compound	space group	system	theory	remark	result
ordered PtS0.5Se1.5	Cm	two-dimensional (2D) nanosheet, number of layers: 1	rVV10	doubtful	electron affinity χ 4.79 eV
YbAg2Si2	I4/mmm	(100) surface plane, 6.2 Å thick film	HISS	-	DOS near E_F (about ±0.2 eV) 0.278 states/eV per atom
Mg2Ir5AlB2	P4/mbm	neutral antisite magnesium on the aluminum sublattice, 40 atoms per supercell	DFT (PBEsol)	-	DOS near E_F (about ±0.4 eV) 0.340 states/eV per atom
MgAg2TeSe4	Imma	-	BLYP	doubtful: it includes the strain energy of another functional's geometry	heat of formation -0.23 eV per atom
Sc2Rh4Ag2B	I4/mmm	-	MACE-MPA-0 (machine-learned potential)	-	cell volume per atom 15.3 A^3/atom
theta-Al2O3	-	tungsten-for-aluminum substitution (4-fold site), 1/12 substitution	r2SCAN+D3(BJ)-ATM	-	total magnetization of the cell 3 μB; largest atomic spin magnetic moment 1.501 μB
Ti4CoRh	P4/mmm	-	DFT (r2SCAN)	-	a-axis length 3.011 Å; length of lattice vector c 9.715 Å; density 6.661 g/cc; average distance from each atom to its closest neighbor 2.630 Å; mean bond length at the Co site for 8-fold coordination 2.592 Å
EuZn2Si2	Fmmm	-	mBEEF	-	magnetic moment per atom 1.40 Bohr magnetons per atom
Ta3W2Mo	P3m1	-	hybrid DFT (HSE06)	-	DOS near E_F (about ±0.4 eV) 0.636 states/eV per atom
In6Ga2Bi	C2/m	(110) surface, 8.5 Å film	DFT (r2SCAN)	-	DOS near E_F (about ±0.2 eV) 0.378 states/eV per atom
Ti7PtC5	Cm	dopants far apart	DFT (r2SCAN)	-	minimum distance between the two platinum atoms 5.172 Å
SmNbO4	C2/c	(010) surface plane, 5.5 Å thick film	DFT (PBEsol)	-	average distance from each atom to its closest neighbor 1.912 Å; slab thickness d between the centres of the outermost atoms 4.667 Å; shortest nearest-neighbor distance 1.823 Å
RbAu3Se2	P-3m1	-	AM05	-	heat of formation -0.40 eV per atom
HRhS2	Pmn2_1	two-dimensional (2D) nanosheet, N = 3 layers	DFT-LDA	doubtful	hole effective mass (harmonic mean over directions) 0.952 m_0
CePdSb	P63/mmc	(11-20) surface, 6.8 Å film	DFT (PBEsol)	-	average distance from each atom to its closest neighbor 2.760 Å; slab thickness d between the centres of the outermost atoms 4.973 Å; shortest nearest-neighbor distance 2.579 Å
Co5Pd3	Amm2	-	SevenNet-0 (machine-learned potential)	-	cell volume per atom 12.9 A^3/atom